Computed values

With DFT (PBEsol), we obtain for Ta3NbC4 [Pm-3m] (remark: doubtful: it includes the strain energy of another functional's geometry) a mixing energy relative to TaC and NbC in the Fm-3m structure of -2.359 meV atom⁻¹.